Q: What does r²SCAN molecular dynamics give for one impact of a neutral 50 eV Ar atom on hydroxylated m-HfO2(-111) slab, 2.3 OH nm⁻² terminal and 2.3 OH nm⁻² bridging (incident along the normal, aimed at a point 0.1 Å from the highest Hf atom, on a line that passes 1.78 Å from O 0.7 Å below the top and 0.10 Å from Hf 1.7 Å below the top, slab at 0 K, depths below the host's highest atom, negative above it) (remark: the pseudopotentials make the closest collision's repulsion too high; one trajectory, not a mean)?
A: The distance from the projectile to the nearest atom at 26.7 fs is 1.67 Å, the distance from the projectile to the nearest atom at 34.1 fs is 2.69 Å, the distance from the projectile to the nearest atom at 40.5 fs is 2.91 Å and the distance from the projectile to the nearest atom at 46.9 fs is 3.11 Å.

Q: What does r2SCAN give for interstitial H near the interface of orthorhombic Hf0.5Zr0.5O2(100) on amorphous SiO2 (2.3 Å into the orthorhombic Hf0.5Zr0.5O2 from interface 1, bonded to 1 O at charge +1, bonded to 1 Si at charge -1) (remark: one site in one model; shallow levels aren't counted; its depth differs with its charge)?
A: The equilibrium defect charge state for E_F at the orthorhombic Hf0.5Zr0.5O2 VBM is 1 e and the equilibrium defect charge state for E_F at the orthorhombic Hf0.5Zr0.5O2 CBM is -1 e.

Q: What does BEEF-vdW on rescaled rev-vdW-DF2 geometries give for N occupying a subsurface interstitial site under the tetragonal MoSi2(110) surface with mixed Mo/Si termination (5 N adatoms per cell (9.3 nm⁻²), the most weakly bound one moved to its preferred site between 2.15 and 4.3 Å deep while the rest remain adsorbed) (remark: the same calculation in rev-vdW-DF2 missed its lab check on pure metals; the layer reconstructs the surface, and other reconstructions may be lower; reference state: metastable, as a structure with another adatom moved lies lower)?
A: The ΔE vs. N(ads) is 2.06 eV.

Q: What does PBEsol (partly with r²SCAN force constants) + T-matrix and Boltzmann transport give for Cr(Al) in α-aluminium oxide in R-3c, No. 167 (orientation-averaged, defect charge -1, spin moment 4 μ_B, concentration 1·10²⁰ cm⁻³, neglecting scattering by free electrons and holes) (remark: the same calculation in r2SCAN missed its lab check on dopants that give free carriers; leaves out scattering by the defect's spin or reorientation; sensitive to a small gap between the defect's levels)?
A: The phonon thermal conductivity at 300 K with the defect's mass mismatch but unchanged force constants is 34.2 W/mK.

Q: What does r²SCAN on r²SCAN+rVV10 geometries give for a C atom (in C5HF6O2; bonded to 3 F and C; one of 2 alike) of reacted hexafluoroacetylacetone (enol) (split into C5HF6O2 (on Sn) and H (on O)) on bare rutile SnO2(110) (coverage 0.78 per nm²) (remark: other products may be lower)?
A: The C Bader charge (ground state) is 1.89 e, the QTAIM charge of C in the presence of the core hole, including the hole's charge is 0.92 e, the ΔN_Bader of the adsorbate (core-hole state minus ground state, overestimates charge transfer) is 0.16 and the range of initial-state C 1s core-level shifts among like atoms (max − min) is 0.06 eV.

Q: What does r²SCAN+rVV10 give for one chlorine atom on free-standing monolayer hexagonal BN with a six-atom pore (one missing hexagon) (remark: barely checked against measurements)?
A: The E(host) + E(free atom) − E(host + atom) at the lowest-energy site is 3.88 eV, the E(adsorbed) − E(sheet) − ½E(Cl2), deepest site is -2.60 eV and the ΔE vs a pristine-sheet adatom (deepest site) is -3.25 eV.

Task: estimate the r²SCAN+rVV10 result for the reaction S-S + CH3OH → S-OCH3 + H-S of one molecule with one S-S bond in amorphous-phase GeS2 (single S–S bond (2.06 Å) chosen for a low TS energy, attacked S with 1 S and 1 Ge neighbours, leaving S with 1 S and 1 Ge neighbours at an angle of 100° to the bond) (remark: this method missed its lab check on reaction energies; a learned potential made the glass; other bonds change too).
Answer: ΔG of reaction at 25 °C, 1 bar per gas 1.64 eV, ΔG of reaction at 400 °C, 1 bar per gas 2.30 eV and ΔG of reaction at 900 °C, 1 bar per gas 3.12 eV

Task: estimate the harmonic transition-state theory on optB88-vdW//rev-vdW-DF2 result for Me-amd* + CH3OH* → HMe-amd* + CH3O* on the Co(0001) surface (HMe-amd: N,N'-dimethylacetamidine, Me-amd: N,N'-dimethylacetamidinate) (remark: the same calculation in rev-vdW-DF2 missed its lab check on barriers).
Answer: log10 of the forward rate constant in s⁻¹ at 200 °C, per site at unit coverages 11.4, log10 of the forward rate constant in s⁻¹ at 300 °C, per site at unit coverages 11.4, log10 of the forward rate constant in s⁻¹ at 400 °C, per site at unit coverages 11.5 and log10 of the reverse rate constant in s⁻¹ at 300 °C, per site at unit coverages 10.5

Q: What does HSE06 give for interstitial O atom in the vicinity of the a-Al2O3/a-In3GaZn2O8 interface (0.3 Å into the amorphous Al2O3 from interface 1, bonded to 3 Al at charge 0, bonded to 3 Al + 1 In at charge -2, Fermi level at the VBM of amorphous In3GaZn2O8, against O2 molecules) (remark: one site in one model; not checked against measurements)?
A: The defect formation energy in charge state -2 is 5.03 eV.

Task: estimate the r²SCAN with half a core hole result for an O atom (of a hydroxyl; neighbours In at 2.26 Å (which has 6 O), In at 2.28 Å (7 O), In at 2.39 Å (6 O), In at 2.54 Å (6 O); H at 0.981 Å; 0.98 Å from the defect) at interstitial H (charge +1; as a hydroxyl; nearest metals In at 2.6 Å, In at 2.7 Å, In at 2.7 Å, Ga at 2.8 Å and In at 3.0 Å) in amorphous In-Ga-Zn oxide (In:Ga:Zn = 3:2:1) (1 eV broadening, energy scale calibrated to ZnO's measured peak) (remark: such values missed their lab check; a learned potential made the glass).
Answer: E_onset (O K-edge, σ = 0.25 Mb) 533.43 eV, intensity-weighted mean energy of the O K-edge absorption (528–548 eV) 539.79 eV, 1st peak energy in O K-XANES (of 3 peaks) 535.1 eV, energy of the 2nd of 3 peaks in the O K-edge XANES 537.0 eV and O K-edge absorption peak energy (3rd of 3 peaks) 540.5 eV

Q: What does r²SCAN+rVV10 give for the band of the torsion of OH bonded to Si (mixed with the motion of the slab's own bonds; skeletal bend at Si bonded to four O; one mode per cell) at the reacting site before the step O-H* + (O)2Hf(C5H5)(NMe2)* → (O)3Hf(C5H5)* + HNMe2 (earlier: HfCp(NMe2)3 binds at O-H and loses NMe2 as HNMe2, then the grafted group loses NMe2 as HNMe2 to another O-H) on OH-terminated amorphous SiO2 (4.1 OH nm⁻²) (in-plane cell area of 1.5 nm²) (remark: such values missed their lab check in r2SCAN+rVV10; one small patch, and a learned potential made the glass; less sure, as it couples to atoms that were held)?
A: The band position (harmonic approximation) is 767 1/cm.

Task: estimate the rev-vdW-DF2 result for gaseous C12H36AsClN2Si4 (SMILES C[Si](C)(C)N([As](Cl)N([Si](C)(C)C)[Si](C)(C)C)[Si](C)(C)C) (from the crystal with space group Pbca, 8 formula units per primitive cell).
Answer: dipole moment magnitude 2.48 D, average As–Cl bond length 2.297 Å, average As–N bond length 1.886 Å, average Si–N bond length 1.780 Å and average Si–C bond length 1.883 Å

Q: What does HSE06//r²SCAN+rVV10 give for the reaction HCl(g) → HCl(surface, split or whole) on GaAs(110) slab with 0.7 HCl per nm² adsorbed on its originally bare surface (surface area of 1.35 nm² per cell) (remark: r2SCAN+rVV10 missed its lab check on metals)?
A: The integral reaction energy at this coverage, averaged from zero coverage is -1.05 eV.

Q: What does r²SCAN+rVV10 give for a shorted capacitor of polar (Pca21) ZrO2 (001) between Mo(110) electrodes (10 cation planes thick, bcc Mo strained to fit the film, abrupt single-domain model, polarization counted from cubic fluorite, planes counted from the interface that the polarization points away from) (remark: not checked against measurements)?
A: The mean QTAIM charge of the cations in cation plane 1 is 2.45 e, the mean QTAIM charge of the cations in cation plane 2 is 2.68 e, the mean QTAIM charge of the cations in cation plane 3 is 2.68 e, the mean QTAIM charge of the cations in cation plane 4 is 2.68 e, the mean QTAIM charge of the cations in cation plane 5 is 2.68 e and the mean QTAIM charge of the cations in cation plane 6 is 2.68 e.

Q: What does rev-vdW-DF2 give for the CHOH adsorbate on Ru(10-15) precovered with acetylacetonate (acac) at an areal density of 1.8 nm⁻² (1.69 nm² cell, acac: acetylacetonate)?
A: The shortest C–Ru bond length between adsorbate and surface is 2.05 Å, the carbon–hydrogen bond length in the adsorbate is 1.11 Å, the carbon–oxygen bond length in the adsorbate is 1.39 Å and the oxygen–hydrogen bond length in the adsorbate is 0.99 Å.

Q: What does RPBE//r²SCAN+rVV10 give for Ir(100) slab, initially bare, with I surface coverage of 0.9 atoms per square nanometre (surface area of 1.18 nm² per cell) (remark: r2SCAN+rVV10 missed its lab check on level shifts)?
A: The electron work function is 4.91 eV and the ΔΦ relative to the unmodified surface is -0.49 eV.